Calculated properties

the RPA on a reaction (on r2SCAN's orbitals) gives rock salt ScAs [Fm-3m, no. 225] (reaction: uptake_H2) a RPA energy release (−ΔE) for the H2 uptake reaction of 0.00 eV per molecule.